Calculated properties

Task: estimate the r2SCAN result for Ta2BC (space group Cmcm).
Answer: 400–700 nm absorption cross section per volume of a sphere in water in the small-particle limit 11 μm²/μm³ and 700–1350 nm absorption cross section per volume of a sphere in water in the small-particle limit 7.7 μm²/μm³